Simulation summary

crystal & system & method & remark & result \\
\hline
low-cristobalite SiO$_2$(101) with 4.9 single silanol groups per square nanometre & reaction O-Ru(EtCp)* + O3 → O-Ru(EtCpO3)* (oxidant's insertion; following O-H* + Ru(EtCp)(dmpd) → O-Ru(EtCp)* + Hdmpd; the grafted Ru is bonded to one O and one OH of the surface; dmpd = 2,4-dimethylpentadienyl), surface supercell of 1.63 nm² & transition-state theory on RPBE//r2SCAN+rVV10 & not checked against measurements; a spin crossing wasn't calculated; its electronic state is in doubt; one determinant describes ozone poorly & lg(r/s⁻¹) per free surface site, gas → TS, 1 Torr, 200 °C -3.1; lg(r/s⁻¹) per free surface site, gas → TS, 1 Torr, 300 °C -2.2; lg(r/s⁻¹) per free surface site, gas → TS, 1 Torr, 400 °C -1.5 \\
otherwise H-covered Si(110) & reaction SiHCl3(g) → SiCl3* + H* (dissociative adsorption) at two top atoms that surface each other across a trough (bare Si and bare Si), 1.25 nm² cell & transition-state theory on rev-vdW-DF2//r2SCAN+rVV10 & r2SCAN+rVV10 missed its lab check on barriers & lg(r/s⁻¹) per free surface site, gas → TS, 1 Torr, 400 °C 3.3; lg(r/s⁻¹) per free surface site, gas → TS, 1 Torr, 600 °C 3.1; lg(r/s⁻¹) per free surface site, gas → TS, 1 Torr, 800 °C 3.0; lg(r/s⁻¹) per free surface site, gas → TS, 1 Torr, 1000 °C 3.0; lg(k/s⁻¹), adsorbed state → TS, at 400 °C 12.2; lg(k/s⁻¹), adsorbed state → TS, at 600 °C 12.3 \\
clean Si(001) 2×1 & reaction SiH2Cl2(g) → SiHCl2* + H* (dissociative adsorption) at neighbouring atoms of two dimers in one row (bare Ge and bare Ge), surface supercell of 2.36 nm² & transition-state theory on rev-vdW-DF2//r2SCAN+rVV10 & r2SCAN+rVV10 missed its lab check on barriers; a state with two lone dangling bonds may have a lower, spin-polarized form & lg(r/s⁻¹) per free surface site, gas → TS, 1 Torr, 400 °C 0.5; lg(r/s⁻¹) per free surface site, gas → TS, 1 Torr, 600 °C 0.8; lg(r/s⁻¹) per free surface site, gas → TS, 1 Torr, 800 °C 0.9; lg(r/s⁻¹) per free surface site, gas → TS, 1 Torr, 1000 °C 1.1; lg(k/s⁻¹), adsorbed state → TS, at 400 °C 8.4; lg(k/s⁻¹), adsorbed state → TS, at 600 °C 9.1 \\
otherwise H-covered Ge(110) & reaction SiH3Cl(g) → SiH3* + Cl* (dissociative adsorption) at two bonded surface atoms (bare Ge and bare Ge), 1.36 nm² cell & transition-state theory on rev-vdW-DF2//r2SCAN+rVV10 & r2SCAN+rVV10 missed its lab check on barriers & lg(r/s⁻¹) per free surface site, gas → TS, 1 Torr, 300 °C -1.1; lg(r/s⁻¹) per free surface site, gas → TS, 1 Torr, 400 °C -0.7; lg(r/s⁻¹) per free surface site, gas → TS, 1 Torr, 500 °C -0.3; lg(k/s⁻¹), adsorbed state → TS, at 300 °C 6.6; lg(k/s⁻¹), adsorbed state → TS, at 400 °C 7.3; lg(k/s⁻¹), adsorbed state → TS, at 500 °C 7.9 \\
monolayer h-BN & etch step ClF3(g) → ClF2 (near the surface, with no covalent bond to it) + F (on 1 B), where the ClF2 is held as an anion (ClF3 breaking its Cl-F bond), 1.35 nm² cell & transition-state theory on rev-vdW-DF2//r2SCAN+rVV10 & not checked against measurements; a spin crossing wasn't calculated; its electronic state is in doubt & common logarithm of the rate in s⁻¹ per empty site for crossing the barrier from the gas at 1 Torr and 25 °C -0.3; common logarithm of the rate in s⁻¹ per empty site for crossing the barrier from the gas at 1 Torr and 250 °C 0.8; common logarithm of the rate in s⁻¹ per empty site for crossing the barrier from the gas at 1 Torr and 600 °C 1.6; log₁₀[k(25 °C)/s⁻¹] for reaction from the adsorbed complex 4.2; log₁₀[k(250 °C)/s⁻¹] for reaction from the adsorbed complex 8.0; log₁₀[k(600 °C)/s⁻¹] for reaction from the adsorbed complex 10.0 \\
clean amorphous InGaZnO$_4$ surface & etch step *In + *OH + HBr(g) → *In-Br + H2O(g) (HBr turning OH into H2O, with its Br going to In; once the site has reacted with 1 HBr), cell area 1.16 nm² & transition-state theory on ωB97M-V//r2SCAN+rVV10 & not checked against measurements; one patch of a glass that a learned potential made; the reference surface relaxed to a lower form & log10 of the pseudo-first-order rate constant in s⁻¹ per free site, from the gas at 1 Torr and 25 °C 4.2; log10 of the pseudo-first-order rate constant in s⁻¹ per free site, from the gas at 1 Torr and 250 °C 3.3; log10 of the pseudo-first-order rate constant in s⁻¹ per free site, from the gas at 1 Torr and 600 °C 3.0; log10 of the rate coefficient in s⁻¹ for crossing the activation barrier from the adsorbed state, 25 °C 5.4; log10 of the rate coefficient in s⁻¹ for crossing the activation barrier from the adsorbed state, 250 °C 8.4; log10 of the rate coefficient in s⁻¹ for crossing the activation barrier from the adsorbed state, 600 °C 10.0 \\